Calculated properties

Crystal	Space group	System	Functional	Remark	Result
Si–O bond cleavage in Si(OSiH3)2F-OSiH3 (SiO2 cluster model) by HF with HCl in aqueous solution	-	explicit solvation by 3 extra waters, 1 molar etchant in preassociated form, associative channel	ωB97M-V/SMD//B3LYP-D4	this method missed its lab check; in ωB97M-V/SMD it lies below a neighboring minimum, so is no barrier from that side	G_rel of the 3rd TS (Si-O bond-breaking step, T = 25 °C, zero at isolated reactants) 42.8 kJ/mol
gas-phase reaction In(vinyl)Cl2 → InHCl2 + C2H2	-	-	ωB97M-V//PBE0-D3(BJ)	not checked against measurements	enthalpy of reaction at 298 K 161.7 kJ/mol; Gibbs free energy of reaction at 298 K and 1 bar 121 kJ/mol; Gibbs free energy of reaction at 500 K and 1 bar 91 kJ/mol; Gibbs free energy of reaction at 700 K and 1 bar 60 kJ/mol
dissociative electron attachment to gas-phase RuOCl3 yielding RuCl3⁻ + O	-	-	r2SCAN-D4//ωB97X-D3(BJ)	not checked against measurements	thermodynamic threshold (T = 0 K) 1.13 eV
the gas-phase dissociative ionization e⁻ + MoOCl(NEt2) → MoO(NEt2) + Cl⁺ + 2 e⁻	-	-	PBE0-D3(BJ)//ωB97X-D3(BJ)	not checked against measurements; a ground state's spin is unsure	thermodynamic threshold (T = 0 K) 17.40 eV
a-SiO2 with 4.1 surface OH sites per nm²	-	etch step (*O)3SiF + PF5(g) → (*O)2SiF2 + *OPF4 (PF5 breaking the Si-O back bond), central Si with r(Si–F) = 1.56 Å and r(Si–O) = 1.61, 1.62, 1.63 Å before reaction, scissile bond 1.61 Å, A_cell = 1.45 nm²	r2SCAN+rVV10	one patch of a glass that a learned potential made; one site of one small amorphous model; the surface is metastable, as it has a lower form; charges from the smooth valence density	net charge of the gas-derived atoms at the transition state from Bader analysis -0.09 e; sum of the Bader charges of the atoms from the gas phase (products adsorbed) -0.13 e
gas-phase dissociative electron attachment e⁻ + VCl3(OEt) → VCl2(OEt) + Cl⁻	-	-	B2GP-PLYP-D3(BJ)//ωB97X-D3(BJ)	not checked against measurements	thermodynamic threshold (T = 0 K) -0.11 eV
Si(100)-(2×1):Cl with one Cl per dimer atom	-	reaction Cl* + Ge2H6 → H* + GeH2(GeH3)Cl, 1.18 nm² supercell, gas pressure 10 Pa	transition-state theory on r2SCAN+rVV10	this method missed its lab check on sticking probabilities	log₁₀ of the net reaction rate per surface site (s⁻¹) at 150 °C, side reactions ignored -16.4; log₁₀ of the net reaction rate per surface site (s⁻¹) at 250 °C, side reactions ignored -13.3; log₁₀ of the net reaction rate per surface site (s⁻¹) at 350 °C, side reactions ignored -11.1; log₁₀ of the net reaction rate per surface site (s⁻¹) at 450 °C, side reactions ignored -9.5
a-Si3N4 with an areal density of 4.3 per nm² for NH2 and 4.3 per nm² for NH	-	reaction Mo(CO)6 → Mo(CO)5* + CO at a full inhibitor layer of 2,2,6,6-tetramethyl-3,5-heptanedione (enol) (bound by Hthd + NH2* → C11H19O2* + NH3; 1.7 per nm²), less one molecule per cell,, 1.16 nm² supercell, gas pressure 10 Pa	transition-state theory on HSE06-D3(BJ)//r2SCAN+rVV10	not checked against measurements; its edge-sharing tetrahedra may be unusually reactive; one patch of a glass that a learned potential made; the reference layer relaxed to a lower form; the slab has a lower form; with estimated vibrations	Arrhenius activation energy for reaction from the adsorbed state (250 °C) 1.22 eV; log10 of the first-order rate constant for reaction of the adsorbed species, in s⁻¹, at 250 °C 0.4; log10 of the rate constant of the reverse reaction in s⁻¹ at 250 °C 8.1; decadic logarithm of the reaction probability per incident molecule at 250 °C -9.9
amorphous InGaZnO4 with 6.9 OH per nm²	-	O atom (bonded to C; accepting an H bond from O) of intact adsorbed CO2, coverage 0.86 per nm²	r2SCAN on r2SCAN+rVV10 geometries	one small patch, and a learned potential made the glass; the surface is metastable, as it has a lower form; at best metastable, as a reacted form is lower; a bond of the surface opens	ground-state Bader charge of O -1.21 e; atoms-in-molecules (AIM) charge on O with the core vacancy present and its charge counted -0.68 e; Bader electrons gained by the adsorbate upon core-hole creation (overestimates the charge transfer) 0.33
tetragonal ditungsten nitride (W2N)	I4_1/amd, No. 141	r2SCAN lattice parameters and atomic positions	HSE06 + Boltzmann transport with a constant mean free path	the same calculation in r2SCAN missed its lab check; the lattice has imaginary phonons at 295 K in one or more functionals	Hall carrier concentration nH at 295 K (from the magnitude of the mean RH) 3.20 ×10²² cm⁻³; Hall mobility per nanometre of carrier mean free path (T = 295 K) 2.17 cm²/(V s)
Ni/Si-terminated NiSi(111) with one Si atom in the outermost plane replaced by B	-	indices refer to a cell with b < a < c	rev-vdW-DF2	this method missed its lab check on pure metals	ΔE_sub (B from BH3(g) − 3/2 H2(g), Si to Si(s)) -0.21 eV; seg. energy (ref. like site at depth 4.9 Å, negative favors this site) -0.46 eV
polar orthorhombic (Pca21) HfO2 with Ce on 6.25% of the cation sites	-	(111) film, in-plane biaxial strain -2%, a single quasi-random Hf30Ce2O64 configuration	r2SCAN+rVV10	-	effective coordination number of cerium 6.7; d_mean(Ce), bond length 2.248 angstrom; effective coordination number of hafnium 6.8; d_mean(Hf), bond length 2.120 angstrom; effective coordination number of oxygen 3.4; d_mean(O), bond length 2.124 angstrom
hexagonal GaN (P63mc) with Ge substituting for 6.25% of the N atoms (2.7×10²¹ cm⁻³)	-	periodically doped with neutral impurities, r2SCAN cell parameters from before doping, excluding SOC	HSE06 on r2SCAN geometries	not checked against measurements; the valence band edge is ill-defined	computed mean energy of the second-lowest majority-spin Ge p level in the gap (above the valence band edge) 0.810 eV; computed bottom of the second-lowest majority-spin Ge p level in the gap (above the valence band edge) 0.670 eV; computed top of the second-lowest majority-spin Ge p level in the gap (above the valence band edge) 0.930 eV; filling of the second-lowest majority-spin Ge p level in the gap 100 %; share on Ge of the second-lowest majority-spin Ge p level in the gap 32 %
the gas-phase dissociative ionization e⁻ + Ta(NH2)2 → Ta(NH2)⁺ + NH2 + 2 e⁻	-	-	r2SCAN-D4//ωB97X-D3(BJ)	not checked against measurements; a ground state's spin is unsure	thermodynamic threshold (T = 0 K) 11.07 eV
tetragonal CaNiGe	P4/nmm, No. 129	r2SCAN lattice parameters and atomic positions	LAK	-	ρ₀λ product along a (constant mean free path approximation) 9.28 ×10⁻¹⁶ Ω m²; (ρ₀λ)_c, constant mean free path 29.5 ×10⁻¹⁶ Ω m²; ρ·λ (constant-MFP model, with ρ taken as 3/Tr σ) 12.0 ×10⁻¹⁶ Ω m²
dissociative (e,2e) reaction of gas-phase CF3NO leading to atomic O and rearranged CF3N⁺	-	parent molecule: trifluoronitrosomethane	PBE0-D3(BJ)//ωB97X-D3(BJ)	-	thermodynamic threshold (T = 0 K) 15.95 eV
PtAl2	Fm-3m	(110) surface, fluorite-type structure, 16.7 Å slab, relaxed in the 1×1 cell, cut between atomic planes 2.09 Å apart, with Pt and Al outermost on both sides	r2SCAN	-	E_vac − EF 4.6 eV
non-crystalline In–Ga–Zn oxide with [In]:[Ga]:[Zn] = 1:3:2	-	Ga atom (bonded to 4 O; 2.59 Å from the defect) at interstitial H (charge -1; as a hydroxyl; nearest metals Zn at 2.6 Å, Ga at 2.6 Å, Ga at 2.7 Å, In at 3.3 Å and In at 3.3 Å)	r2SCAN	such values missed their lab check; a learned potential made the glass; metals trap two of the electrons, and in HSE06 such forms are almost never as stable as charge +1	nuclear quadrupole coupling constant C_Q of ⁷¹Ga 10.4 MHz; ηQ 0.79
gaseous TMDSO	-	name: 1,1,3,3-tetramethyldisiloxane	binary-encounter-Bethe (BEB) theory on Hartree-Fock orbitals with an ωB97M-V threshold	not checked against measurements	Maxwellian-averaged ionization rate coefficient at an electron temperature of 2 eV 2.7e-16 m³/s; Maxwellian-averaged ionization rate coefficient at an electron temperature of 3 eV 2.7e-15 m³/s; Maxwellian-averaged ionization rate coefficient at an electron temperature of 5 eV 2.1e-14 m³/s; Maxwellian-averaged ionization rate coefficient at an electron temperature of 10 eV 1.2e-13 m³/s
zinc blende SiGe	-	silicon-site selenium (SeSi), chemically ordered alloy, most stable configuration at every charge state	HSE06	not checked against measurements	change in charged-state formation energy at EF = VBM, q = +1, hydrostatic ΔV/V = -1.5% 74 meV; change in charged-state formation energy at EF = VBM, q = +1, hydrostatic ΔV/V = +1.5% -74 meV; change in defect formation energy at -2% biaxial strain in the (001) plane for charge state +1, with the Fermi level at the VBM 202 meV; change in defect formation energy at +2% biaxial strain in the (001) plane for charge state +1, with the Fermi level at the VBM 24 meV; strain-induced shift in formation energy for charge state q = +1 with EF at the valence band maximum, uniaxial stress along [110], ε = -1% 96 meV; strain-induced shift in formation energy for charge state q = +1 with EF at the valence band maximum, uniaxial stress along [110], ε = +1% 4 meV
PO(OH)(g) dissociating to PO(g) and OH(g)	-	-	r2SCAN-D4//ωB97X-D3(BJ)	not checked against measurements	bond dissociation energy at 0 K 4.65 eV
hexagonal cobalt metal (Co)	P6_3/mmc, No. 194	C in an interstitial site at an edge ⟨a⟩ dislocation on the basal plane, b = 1/3⟨11-20⟩, ξ ∥ ⟨1-100⟩, gliding on (0001), periodic images of the defect 8.7 Å apart along the line	RPBE	-	C nearest-neighbour distance in bulk 1.86 angstrom; Löwdin charge of C in the bulk -0.98 e; m_Hirshfeld(C) in the bulk 0.07 μB
the reaction CH3OH* → CH2OH* + H* on Co/Si-terminated CoSi(100)	-	-	harmonic transition-state theory on rev-vdW-DF2	this method missed its lab check on barriers	log10 of the forward rate coefficient in s⁻¹ at 200 °C 4.1; log10 of the forward rate coefficient in s⁻¹ at 300 °C 5.6; log10 of the forward rate coefficient in s⁻¹ at 400 °C 6.7; log10 of the reverse rate coefficient in s⁻¹ per surface site at 300 °C, for unit coverages of the reacting species 9.1; log10 of the reaction probability per gas-surface collision at 300 °C -3.9
non-crystalline In–Ga–Zn oxide with [In]:[Ga]:[Zn] = 5:1:6	-	Zn atom (bonded to 4 O; 3.29 Å from the defect) at an O vacancy holding two H (charge 0; as two H on metals; the missing O was bonded to 1 In and 3 Zn; nearest metals Zn at 1.9 Å, Zn at 1.9 Å, In at 2.1 Å, Zn at 2.2 Å and In at 3.6 Å)	HSE06 on r2SCAN geometries	such values missed their lab check; a learned potential made the glass; the sign means little, as η is near 1	⁶⁷Zn quadrupolar coupling constant C_Q 12.5 MHz
molecular O2 interstitial defect in amorphous GaZnO (Ga/Zn = 2/1)	-	at a site beside a void where it rests at charge 0 as a triplet O2 molecule, with O bonded to Zn at 2.34 Å, Zn at 2.48 Å, and O bonded to Zn at 2.37 Å, Fermi level at the conduction band minimum, against O2 gas	HISS	a learned potential made the glass; not checked against measurements, and a related check on crystals missed; without dispersion; one site in one model; includes a lasting rearrangement of the glass	E^f (q = 0) 1.25 eV; E^f (q = -1) -0.87 eV; E^f (q = -2) -2.03 eV
BC_ad → B_ad + Cad on iridium (211)	-	-	optB88-vdW//rev-vdW-DF2	the same calculation in rev-vdW-DF2 missed its lab check	transition-state energy relative to the adsorbed reactant 0.85 eV
cubic Rh2As	Fm-3m, No. 225	-	r2SCAN	not checked against measurements	contribution of closed hole sheets to the total Fermi surface area 100 %
non-crystalline In–Ga–Zn oxide with [In]:[Ga]:[Zn] = 1:1:4	-	O atom (bonded to 4 Zn; 3.13 Å from the defect) at an O vacancy (charge +2; the missing O was bonded to 1 In, 1 Ga and 2 Zn; nearest metals Ga at 2.0 Å, Zn at 2.1 Å, Zn at 2.6 Å, In at 2.7 Å and Zn at 3.2 Å)	LAK on r2SCAN geometries	such values missed their lab check; a learned potential made the glass; includes a lasting rearrangement of the glass	NQCC C_Q for ¹⁷O -2.37 MHz
non-crystalline In–Ga–Zn oxide with [In]:[Ga]:[Zn] = 1:3:6	-	Zn atom (bonded to 5 O; 3.62 Å from the defect) at an O vacancy holding one H (charge +1; as H on metal; the missing O was bonded to 1 In, 1 Ga and 2 Zn; nearest metals Ga at 1.9 Å, Zn at 2.0 Å, Zn at 2.4 Å, In at 2.8 Å and Zn at 3.6 Å)	r2SCAN	such values missed their lab check; a learned potential made the glass	⁶⁷Zn quadrupolar coupling constant C_Q 17.1 MHz; ηQ 0.18
MoF4(ads) on the mixed Mo–Si termination of tetragonal MoSi2(110)	-	-	r2SCAN+rVV10//rev-vdW-DF2	the same calculation in rev-vdW-DF2 missed its lab check on binding energies	harmonic Gibbs free energy of adsorption at 10 Pa and 200 °C -2.53 eV; harmonic Gibbs free energy of adsorption at 10 Pa and 300 °C -2.23 eV; harmonic Gibbs free energy of adsorption at 10 Pa and 400 °C -1.93 eV
gaseous Ni(dmap)2	-	10 Pa in 100 Pa of N2, dmap: 1-dimethylamino-2-propoxide	unimolecular rate theory on ωB97M-V//PBE0-D3(BJ)	this method missed its lab check on main-group rates; faster routes may be missing; the fastest channel needs a change of spin, so may be far slower; spin-contaminated; a ground state's spin is unsure	log₁₀ of the overall single-step unimolecular decomposition rate (s⁻¹) at 100 °C -9.7; log₁₀ of the overall single-step unimolecular decomposition rate (s⁻¹) at 200 °C -4.7; log₁₀ of the overall single-step unimolecular decomposition rate (s⁻¹) at 300 °C -1.4; log₁₀ of the overall single-step unimolecular decomposition rate (s⁻¹) at 400 °C 0.9; onset temperature of one-step unimolecular decomposition, criterion k_tot = 0.01 s⁻¹ 280 °C
cubic calcium difluoride	-	calcium-site nickel (NiCa)	r2SCAN	this charge state isn't settled	Ni–F nearest-neighbour bond length for charge -1 1.99 angstrom; distance of the Ni atom from the lattice site, charge -1 1.15 angstrom; Ni–F nearest-neighbour bond length for charge -3 2.05 angstrom; distance of the Ni atom from the lattice site, charge -3 1.17 angstrom